Computed values

| formula | case | theory | remark | result |
|---|---|---|---|---|
| adsorbate-free Ru(0001) | C atom (bonded to 3 H and Pt; one of 3 alike) of intact adsorbed Pt(MeCp)Me3, at a coverage of 0.99/nm² | r²SCAN ΔSCF on r²SCAN+rVV10 geometries | not checked against measurements; partly dissociated, with a bond stretched by over 18%; at best metastable, as a reacted form is lower | core-level C 1s binding-energy shift (relative to C bonded to 3 H and Pt in gaseous Pt(MeCp)Me3, after adding the adsorbate-free surface's work function) -0.97 eV; initial-state part of the C 1s shift (relative to C bonded to 3 H and Pt in gaseous Pt(MeCp)Me3, after adding the adsorbate-free surface's work function) 1.45 eV; final-state (screening) part of the C 1s shift (relative to C bonded to 3 H and Pt in gaseous Pt(MeCp)Me3, after adding the adsorbate-free surface's work function) -2.42 eV |
| adsorbate-free Mo(110) | C atom (in C2H6FSi; bonded to 3 H and Si) of reacted SiMe3F (split into C2H6FSi (on Mo) and CH3 (on Mo)), at a coverage of 0.89/nm² | PBEsol ΔSCF on r²SCAN+rVV10 geometries | not checked against measurements; other products may be lower | core-level C 1s binding-energy shift (relative to C bonded to 3 H and Si in gaseous SiMe3F, after adding the adsorbate-free surface's work function) -1.11 eV |
| a-InGaZnO4 with OH coverage of 6.9 nm⁻² | C atom (in C6H18HfN3; bonded to 3 H and N; C-N 1.45 Å; one of 5 alike) of the adsorbed product of the step O-H* + Hf(NMe2)4 → O-Hf(NMe2)3* + HNMe2, at a coverage of 0.86/nm² | PBEsol ΔSCF on r²SCAN+rVV10 geometries | not checked against measurements; one small patch, and a learned potential made the glass; the surface is metastable, as it has a lower form; the product may have lower forms | core-level C 1s binding-energy shift (relative to C bonded to 3 H and N in gaseous Hf(NMe2)4, a mean over 8 such atoms) -1.00 eV |
| hydroxylated anatase TiO2(001) surface (4.7 terminal OH/nm²) | C atom (in C6H15O3Ti; bonded to 2 H, O and C; one of 3 alike) of the adsorbed product of the step O-H* + Ti(OEt)4 → O-Ti(OEt)3* + EtOH, at a coverage of 0.78/nm² | r²SCAN ΔSCF on r²SCAN+rVV10 geometries | not checked against measurements; the real surface's full reconstruction is left out; the product may have lower forms | core-level C 1s binding-energy shift (relative to C bonded to 2 H, O and C in gaseous Ti(OEt)4) -0.01 eV; initial-state part of the C 1s shift (relative to C bonded to 2 H, O and C in gaseous Ti(OEt)4) 0.95 eV; final-state (screening) part of the C 1s shift (relative to C bonded to 2 H, O and C in gaseous Ti(OEt)4) -0.96 eV |